{"formula": "gas-phase dissociative electron attachment e⁻ + Zn(allyl)Me → ZnMe + allyl⁻", "xc": "ωB97M-V//ωB97X-D3(BJ)", "remark": "not checked against measurements", "thermodynamic threshold energy at 0 K [eV]": 1.97}
{"formula": "gas-phase dissociative electron attachment e⁻ + LaCp → La + Cp⁻", "xc": "B2GP-PLYP-D3(BJ)//ωB97X-D3(BJ)", "remark": "not checked against measurements; a ground state's spin is unsure; spin-contaminated; an atom's spin-orbit lowering may be too small", "thermodynamic threshold energy at 0 K [eV]": 2.45}
{"formula": "gas-phase ion-pair dissociation e⁻ + PbOF → PbF⁺ + O⁻ + e⁻", "xc": "PBE0-D3(BJ)//ωB97X-D3(BJ)", "remark": "not checked against measurements", "thermodynamic threshold energy at 0 K [eV]": 8.89}
{"formula": "dissociative ionization of gaseous ReO2F into ReO2 + F⁺ + 2 e⁻ by electron impact", "xc": "r²SCAN-D4//ωB97X-D3(BJ)", "remark": "not checked against measurements", "thermodynamic threshold energy at 0 K [eV]": 23.59}
{"formula": "gas-phase dissociative electron attachment e⁻ + GeHEt → GeEt⁻ + H", "xc": "B2GP-PLYP-D3(BJ)//ωB97X-D3(BJ)", "remark": "not checked against measurements", "thermodynamic threshold energy at 0 K [eV]": 2.03}
{"formula": "dissociative ionization of gaseous TiH4 into TiH3 + H⁺ + 2 e⁻ by electron impact", "xc": "B2GP-PLYP-D3(BJ)//ωB97X-D3(BJ)", "remark": "not checked against measurements", "thermodynamic threshold energy at 0 K [eV]": 15.84}
{"formula": "gas-phase dissociative electron attachment e⁻ + GeMe3(OAc) → GeMe3 + OAc⁻", "xc": "r²SCAN-D4//ωB97X-D3(BJ)", "remark": "not checked against measurements", "thermodynamic threshold energy at 0 K [eV]": 1.17}
{"formula": "gas-phase dissociative electron attachment e⁻ + SnCl2(NMe2)2 → SnCl2(NMe2) + NMe2⁻", "xc": "ωB97M-V//ωB97X-D3(BJ)", "remark": "not checked against measurements", "thermodynamic threshold energy at 0 K [eV]": 1.67}
{"formula": "Co(OH)⁻ + OH channel of dissociative attachment to Co(OH)2 in the gas phase", "xc": "B2GP-PLYP-D3(BJ)//ωB97X-D3(BJ)", "remark": "not checked against measurements", "thermodynamic threshold energy at 0 K [eV]": 3.24}
{"formula": "gas-phase dissociative ionization e⁻ + Ni(CO)3(NMe3) → Ni(CO)3⁺ + NMe3 + 2 e⁻", "xc": "ωB97M-V//ωB97X-D3(BJ)", "remark": "not checked against measurements; far from the other functionals; the double hybrid and the other functionals disagree", "thermodynamic threshold energy at 0 K [eV]": 8.25}
{"formula": "gas-phase dissociative ionization e⁻ + In(O)Me → InO + CH3⁺ + 2 e⁻", "xc": "B2GP-PLYP-D3(BJ)//ωB97X-D3(BJ)", "remark": "not checked against measurements", "thermodynamic threshold energy at 0 K [eV]": 12.11}
{"formula": "the gas-phase dissociative electron attachment e⁻ + MoClBr → MoBr⁻ + Cl", "xc": "r²SCAN-D4//ωB97X-D3(BJ)", "remark": "not checked against measurements", "thermodynamic threshold energy at 0 K [eV]": 2.64}
{"formula": "the gas-phase dissociative ionization e⁻ + IrF3 → IrF2 + F⁺ + 2 e⁻", "xc": "PBE0-D3(BJ)//ωB97X-D3(BJ)", "remark": "not checked against measurements", "thermodynamic threshold energy at 0 K [eV]": 20.51}
{"formula": "gas-phase ion-pair dissociation e⁻ + CH3F → CH3⁺ + F⁻ + e⁻", "xc": "PBE0-D3(BJ)//ωB97X-D3(BJ)", "remark": "not checked against measurements", "thermodynamic threshold energy at 0 K [eV]": 11.38}
{"formula": "dissociative ionization of gaseous MoCl5(OH) into MoCl4(OH) + Cl⁺ + 2 e⁻ by electron impact", "xc": "ωB97M-V//ωB97X-D3(BJ)", "remark": "not checked against measurements", "thermodynamic threshold energy at 0 K [eV]": 13.97}
{"formula": "gas-phase dissociative electron attachment e⁻ + Al(iPr)Cl → Al(iPr) + Cl⁻", "xc": "B2GP-PLYP-D3(BJ)//ωB97X-D3(BJ)", "remark": "not checked against measurements", "thermodynamic threshold energy at 0 K [eV]": 0.18}
{"formula": "the gas-phase ion-pair formation e⁻ + SOCl → SCl⁺ + O⁻ + e⁻", "xc": "r²SCAN-D4//ωB97X-D3(BJ)", "remark": "not checked against measurements", "thermodynamic threshold energy at 0 K [eV]": 12.99}
{"formula": "gas-phase ion-pair formation e⁻ + HfCp(OH)2 → Hf(OH)2⁺ + Cp⁻ + e⁻", "xc": "PBE0-D3(BJ)//ωB97X-D3(BJ)", "remark": "not checked against measurements", "thermodynamic threshold energy at 0 K [eV]": 8.96}
{"formula": "the gas-phase ion-pair formation e⁻ + Ir(C2H4) → Ir⁻ + C2H4⁺ + e⁻", "xc": "ωB97M-V//ωB97X-D3(BJ)", "remark": "not checked against measurements", "thermodynamic threshold energy at 0 K [eV]": 10.74}
{"formula": "gas-phase dissociative ionization e⁻ + Si(NMe2)(OMe)3 → Si(NMe2)(OMe)2⁺ + OCH3 + 2 e⁻", "xc": "ωB97M-V//ωB97X-D3(BJ)", "remark": "not checked against measurements", "thermodynamic threshold energy at 0 K [eV]": 10.80}
{"formula": "the gas-phase dissociative ionization e⁻ + OsO2F2 → OsOF2⁺ + O + 2 e⁻", "xc": "ωB97M-V//ωB97X-D3(BJ)", "remark": "not checked against measurements", "thermodynamic threshold energy at 0 K [eV]": 14.37}
{"formula": "gas-phase dissociative electron attachment e⁻ + BMe(NEt2) → BMe + NEt2⁻", "xc": "ωB97M-V//ωB97X-D3(BJ)", "remark": "not checked against measurements", "thermodynamic threshold energy at 0 K [eV]": 3.31}
{"formula": "gas-phase DEA process e⁻ + Mo(PF3) → Mo + PF3⁻", "xc": "ωB97M-V//ωB97X-D3(BJ)", "remark": "not checked against measurements; a ground state's spin is unsure", "thermodynamic threshold energy at 0 K [eV]": 0.41}
{"formula": "electron-attachment-induced cleavage of vapor-phase BCl2(NH2) into neutral BCl(NH2) and the atomic chlorine anion", "xc": "r²SCAN-D4//ωB97X-D3(BJ)", "remark": "not checked against measurements", "thermodynamic threshold energy at 0 K [eV]": 1.46}